Calculated properties

Compound & Space group & Theory & Result \\
\hline
Co4 Pd1 Pt3 & C2/m & DFT (r2SCAN) & magnitude of the Co spin magnetic moment with spin-orbit coupling 2.13 Bohr magnetons; magnitude of the Pd spin magnetic moment with spin-orbit coupling 0.27 Bohr magnetons; total spin magnetization with SOC 9.22 μB per formula unit \\
Co1 Pt1 Sc2 & P4/mmm & DFT (r2SCAN) & magnitude of the Sc spin magnetic moment with spin-orbit coupling 0.18 Bohr magnetons; magnitude of the Co spin magnetic moment with spin-orbit coupling 1.50 Bohr magnetons; total spin magnetization with SOC 0.75 μB per formula unit \\
Mn2 Pt1 Se6 & C2/m & r2SCAN+rVV10 & magnitude of the Mn spin magnetic moment with spin-orbit coupling 3.24 Bohr magnetons \\
Cr1 Ir12 Ti3 & P4/mmm & DFT (r2SCAN) & magnitude of the Cr spin magnetic moment with spin-orbit coupling 2.03 Bohr magnetons \\
F6 Fe1 Pu1 & P-1 & r2SCAN+U & magnitude of the Fe spin magnetic moment with spin-orbit coupling 4.04 Bohr magnetons; magnitude of the Pu spin magnetic moment with spin-orbit coupling 4.18 Bohr magnetons; total spin magnetization with SOC 0.14 μB per formula unit \\
Li7NpO6 & R3 & r2SCAN+U & magnitude of the Np spin magnetic moment with spin-orbit coupling 1.74 Bohr magnetons; total spin magnetization with SOC 1.92 μB per formula unit \\
Cl6 K2 Pa1 & C2/m & r2SCAN+rVV10 & magnitude of the Pa spin magnetic moment with spin-orbit coupling 0.85 Bohr magnetons; total spin magnetization with SOC 0.94 μB per formula unit \\
O12 S1 Si3 Yb5 & P6$_3$/m & DFT (r2SCAN) & magnitude of the Yb spin magnetic moment with spin-orbit coupling 0.65 Bohr magnetons; total spin magnetization with SOC 3.31 μB per formula unit \\
CoPdPt & C2/m & DFT (r2SCAN) & magnitude of the Co spin magnetic moment with spin-orbit coupling 2.23 Bohr magnetons; magnitude of the Pd spin magnetic moment with spin-orbit coupling 0.28 Bohr magnetons; magnitude of the Pt spin magnetic moment with spin-orbit coupling 0.40 Bohr magnetons; total spin magnetization with SOC 2.76 μB per formula unit \\
Ac2 Np1 O8 U1 & P-1 & DFT (r2SCAN) & magnitude of the U spin magnetic moment with spin-orbit coupling 0.81 Bohr magnetons; magnitude of the Np spin magnetic moment with spin-orbit coupling 1.71 Bohr magnetons; total spin magnetization with SOC 2.82 μB per formula unit \\
Cr1 La2 Np1 S6 & P2$_1$/c & DFT (r2SCAN) & magnitude of the Cr spin magnetic moment with spin-orbit coupling 2.90 Bohr magnetons; magnitude of the Np spin magnetic moment with spin-orbit coupling 3.32 Bohr magnetons; total spin magnetization with SOC 6.87 μB per formula unit \\
C1 Ga1 Hf1 Ti2 & P4/mmm & DFT (r2SCAN) & magnitude of the Ti spin magnetic moment with spin-orbit coupling 0.25 Bohr magnetons; total spin magnetization with SOC 0.93 μB per formula unit \\
Au1 Ti1 Zr2 & Ama2 & DFT (r2SCAN) & magnitude of the Ti spin magnetic moment with spin-orbit coupling 0.56 Bohr magnetons \\
Fe3 Ni1 Pt2 & C2/m & DFT (r2SCAN) & magnitude of the Fe spin magnetic moment with spin-orbit coupling 3.14 Bohr magnetons; magnitude of the Ni spin magnetic moment with spin-orbit coupling 0.85 Bohr magnetons; magnitude of the Pt spin magnetic moment with spin-orbit coupling 0.36 Bohr magnetons; total spin magnetization with SOC 10.50 μB per formula unit \\
Br6 Li1 Np1 Pb1 & P-31c & r2SCAN+U & magnitude of the Np spin magnetic moment with spin-orbit coupling 3.64 Bohr magnetons; total spin magnetization with SOC 3.88 μB per formula unit \\
Sr2CmOsO6 & P21/c & DFT (r2SCAN) & Cm spin moment magnitude (with SOC) 6.03 Bohr magnetons; magnitude of the Os spin magnetic moment with spin-orbit coupling 1.30 Bohr magnetons; total spin magnetization with SOC 3.93 μB per formula unit \\
Eu4 O19 Os6 & I23 & DFT (r2SCAN) & magnitude of the Eu spin magnetic moment with spin-orbit coupling 6.28 Bohr magnetons; magnitude of the Os spin magnetic moment with spin-orbit coupling 0.47 Bohr magnetons \\
La5Fe2Te2 & Cmce & r2SCAN+rVV10 & magnitude of the Fe spin magnetic moment with spin-orbit coupling 2.71 Bohr magnetons \\
Al2 Au1 Ir2 Ni1 Ti2 & P-4m2 & DFT (r2SCAN) & magnitude of the Ni spin magnetic moment with spin-orbit coupling 0.57 Bohr magnetons; total spin magnetization with SOC 1.00 μB per formula unit \\
Fe3 Ir4 Ni2 & C2/m & DFT (r2SCAN) & magnitude of the Fe spin magnetic moment with spin-orbit coupling 3.02 Bohr magnetons; magnitude of the Ni spin magnetic moment with spin-orbit coupling 0.79 Bohr magnetons \\
Cu1 Mn1 O6 Pt1 & P-31c & DFT (r2SCAN) & magnitude of the Cu spin magnetic moment with spin-orbit coupling 0.91 Bohr magnetons; magnitude of the Mn spin magnetic moment with spin-orbit coupling 2.40 Bohr magnetons; magnitude of the O spin magnetic moment with spin-orbit coupling 0.26 Bohr magnetons; total spin magnetization with SOC 2.88 μB per formula unit \\
Cl5 Mn1 Pb1 Rb1 & C2/c & r2SCAN+U+rVV10 & magnitude of the Mn spin magnetic moment with spin-orbit coupling 4.34 Bohr magnetons \\
Ag3 Mn1 Se4 Tl1 & P-43m & r2SCAN+rVV10 & magnitude of the Mn spin magnetic moment with spin-orbit coupling 3.64 Bohr magnetons; total spin magnetization with SOC 3.01 μB per formula unit \\
KAu2UI8 & P-1 & r2SCAN+rVV10 & magnitude of the U spin magnetic moment with spin-orbit coupling 1.46 Bohr magnetons \\